DFT results

Task: estimate the r2SCAN+D4 result for a (100)-oriented CdSSe2Zn2 surface in I-4m2 (8.0 Å film).
Answer: surface energy σ 0.50 J/m^2

Task: estimate the HSE06 result for the (110) surface of GaAlNAs in Pmn21 (12.6 Å film) (remark: doubtful: it includes the strain energy of another functional's geometry).
Answer: surface energy σ 0.73 J/m^2

Q: What does optB86b-vdW give for a (110)-oriented ordered In0.5Al0.5As0.5Sb0.5 surface in Pmn21 (7.5 Å film) (remark: doubtful: it includes the strain energy of another functional's geometry)?
A: The surface energy σ is 0.58 J/m^2.

Task: estimate the BEEF-vdW result for the (100) surface of Cd4ZnS4Te in I-4m2 (4.1 Å film) (remark: doubtful: it includes the strain energy of another functional's geometry).
Answer: surface energy σ 0.30 J/m^2

Q: What does PET-OMat-S (machine-learned potential) give for the (010) surface of LaYFe2CGe2 in Cm (6.0 Å film)?
A: The surface energy σ is 1.59 J/m^2.

Q: What does r2SCAN+SOC give for the (100) surface of In4GaAs5 in I-4 (14.2 Å film) (remark: doubtful: it includes the strain energy of another functional's geometry)?
A: The surface energy σ is 0.89 J/m^2.

Task: estimate the r2SCAN result for the (100) surface of WFe2Ni in I-4m2 (7.2 Å film).
Answer: surface energy σ 2.90 J/m^2

Task: estimate the r2SCAN result for the (110) surface of Hf2RuRh in P4/mmm (4.5 Å film).
Answer: surface energy σ 1.92 J/m^2

Q: What does MS-B86bl give for a (11-20)-oriented PdPtSi4 surface in R-3m (6.1 Å film) (remark: doubtful: it includes the strain energy of another functional's geometry)?
A: The surface energy σ is 1.06 J/m^2.

Task: estimate the PBEsol result for a (100)-oriented Ga3Mn surface in P42/mnm (12.3 Å film).
Answer: surface energy σ 1.67 J/m^2

Q: What does HSE06 give for a (001)-oriented In surface in P4132 (6.0 Å film) (remark: doubtful: it includes the strain energy of another functional's geometry)?
A: The surface energy σ is 0.35 J/m^2.
Measurements on In (I4/mmm) find a mean surface energy of 0.63 J/m² (generally measured just below melting point).

Q: What does r2SCAN+rVV10+SOC give for the (110) surface of MgZn2Te3 in C2221 (17.7 Å film) (remark: doubtful: it includes the strain energy of another functional's geometry)?
A: The surface energy σ is 0.56 J/m^2.